TaSnS3Se (Pm), sheet, 1 layer; optB88-vdW; cleavage energy: 0.36 J/m²
orthorhombic SnPbS2 (No. 38), nanosheet, 1 layer thick; rVV10; cleavage energy: 0.53 J/m²
rhombohedral NbScPS2 (No. 160), nanosheet, 2 monolayers; PBE+D3(BJ); cleavage energy: 0.57 J/m²
tetragonal Fe2AsI (No. 99), nanosheet, 2 monolayers; rev-vdW-DF2; cleavage energy: 0.59 J/m²
orthorhombic SnPbO2 (No. 74), nanosheet, 2 monolayers; rev-vdW-DF2; cleavage energy: 0.35 J/m²
rhombohedral CdGeBr6 (No. 146), nanosheet, 3 monolayers; r2SCAN+D3(BJ); cleavage energy: 0.20 J/m²
MoTe4Br (P-1), sheet, 2 layers; LDA; cleavage energy: 0.26 J/m²
PtPdS4 (P2/m), sheet, 2 layers; PBE+D3(BJ); cleavage energy: 0.67 J/m²